Calculated properties

an O-vacancy defect close to the Al2O3-on-InP(001) interface (InP termination: In) (4.6 Å into the amorphous Al2O3 from interface 1, the upper cation-terminated (001) face of InP against Al2O3, at a site bonded to 3 Al) was studied in HISS (remark: one site in one model; one charge is only metastable; a charge may be bound only by the small cell; a lower structure may be missing; the same calculation in HSE06 missed its lab check), where its thermodynamic charge transition level ε(+2/+1) referenced to the InP valence band maximum equals 3.20 eV and its thermodynamic charge transition level ε(+2/0) referenced to the InP valence band maximum equals 3.13 eV.